Calculated properties

Compound  Functional  Smallest bond length between C of the adsorbate and Ir of the surface [Å]  Smallest bond length between O of the adsorbate and Ir of the surface [Å]  Longest carbon-hydrogen bond length in the adsorbate [Å]  C–C bond length in the adsorbate [Å]  Carbon–oxygen bond length in the adsorbate [Å]
adsorbed CH3CHO on Ir(211)  rev-vdW-DF2  2.11  1.96  1.12  1.51  1.38